At the MACE-MPA-0+D3(BJ) (machine-learned potential) level, the Ca₃MnO₄ (010) surface in C2/m (film thickness 8.3 Å) shows a surface energy γ of 1.75 J m-2.
According to DFT (LDA), SnPtS4 in C2/m has a computed Eg of 0.68 eV.
At the PBE+D4 level, substitutional Si on the Sb site (SiSb) in HgSb₂O₆ in P-31m (1 out of 6) (remark: doubtful) shows a total magnetization of the cell of 0.000 μ_B and a largest on-site spin moment of 0.000 μ_B.
At the MACE-MPA-0 (machine-learned potential) level, the InGa₂Al₂Sb₅ (11-20) surface in R3m (film thickness 4.5 Å) shows a surface energy γ of 0.39 J m-2.
At the DFT-PBE level, a (110) film of ScRu (thickness ≈ 9 Å, Hf substituted for the outermost Sc) shows a work function of 4.27 eV.
At the LAK level, a (11-20) film of RbSrCO3F (about 8 Å thick, with Se for the outermost O) shows an electron affinity (EA) of 2.22 eV.
At the DFT-PBEsol level, In2Ga2AlAs2P3 in Cm shows an E_f of -0.31 eV atom⁻¹.
According to revTPSS, the alpha-Ga₂O₃ (0001) surface (film thickness 4.5 Å) has an ionization potential (IP) of 6.17 eV.